{"compound": "gas-phase reaction BF3(OMe2) → BF3 + Me2O", "method": "a collision-limit estimate on ωB97M(2)//PBE0-D3(BJ)", "remark": "not checked against measurements", "log10 of an upper bound on the high-pressure rate constant in s⁻¹ (200 °C)": 11.4, "log10 of an upper bound on the high-pressure rate constant in s⁻¹ (300 °C)": 12.5}
{"compound": "gas-phase reaction FeI3 → FeI2 + I", "method": "a collision-limit estimate on PBE0-D3(BJ)", "remark": "not checked against measurements", "log10 of an upper bound on the high-pressure rate constant in s⁻¹ (200 °C)": 1.2, "log10 of an upper bound on the high-pressure rate constant in s⁻¹ (300 °C)": 3.7, "log10 of an upper bound on the high-pressure rate constant in s⁻¹ (400 °C)": 5.5}
{"compound": "gas-phase reaction TeCl(NiPr2) → TeCl + NiPr2", "method": "a collision-limit estimate on CCSD(T)//PBE0-D3(BJ)", "remark": "not checked against measurements; spin-orbit coupling is treated only roughly", "log10 of an upper bound on the high-pressure rate constant in s⁻¹ (200 °C)": -3.2, "log10 of an upper bound on the high-pressure rate constant in s⁻¹ (300 °C)": 0.7, "log10 of an upper bound on the high-pressure rate constant in s⁻¹ (400 °C)": 3.4}
{"compound": "the gas-phase reaction Hf(vinyl)(NMe2)3 → Hf(NMe2)3 + vinyl", "method": "a collision-limit estimate on r2SCAN-D4//PBE0-D3(BJ)", "remark": "not checked against measurements", "log10 of an upper bound on the high-pressure rate constant in s⁻¹ (200 °C)": -19.3, "log10 of an upper bound on the high-pressure rate constant in s⁻¹ (300 °C)": -12.6, "log10 of an upper bound on the high-pressure rate constant in s⁻¹ (400 °C)": -8.0}